Computed values

Pb₂HfO₄ (No. 139) by hybrid DFT (HSE06) -> theoretical band gap 2.8 eV